First-principles data

FrSnBr<sub>3</sub> (space group Pm-3m), Al<sub>Sn</sub> defect, 25% Al; GGA-PBEsol (remark: doubtful); net spin moment of the cell: 0.407 μB; largest spin moment on one atom: 0.110 μB